compound, symmetry, system, method, remark, result
Mn2OSe, P-4m2, -, PBEsol, -, B0 79 GPa
Sn2HfBa3O9, P4/mmm, -, PBEsol, -, formation enthalpy -2.74 eV/atom
Al6PAs2Sb3, P3m1, (0001)-plane biaxial strain: +1.5%, PBEsol, -, cell parameter a 4.225 Å; unit-cell edge length c 20.28 Å; ρ_calc 3.749 g/cm3; mean nearest-neighbour distance 2.523 Å; shortest As–X distance (X in the first shell) 2.465 Å; longest As–neighbour distance in the first coordination sphere 2.547 Å
SrBa3O2I4, Cm, -, PBE, -, average volume per atom 36.6 A^3/atom
SnGe4Te5, Cm, (001)-plane biaxial strain: +2.4%, r²SCAN, doubtful, electron effective mass m* 0.20 mₑ
Al2PAs, P3m1, -, r2SCAN+D3(BJ), -, mean high-frequency relative permittivity 7.709
tungsten(IV) sulfide, -, "two-dimensional (2D) nanosheet, +0.5% in-plane uniaxial strain perpendicular to the shortest lattice vector", MACE-MPA-0+D3(BJ) (machine-learned potential), without LO-TO splitting, highest-frequency Γ mode without LO–TO splitting 427 1/cm
LiAlS2, P3m1, -, PBEsol, doubtful, mean nearest-neighbour distance 2.229 Å; avg. NN distance at the Al site (4 neighbors) 2.316 Å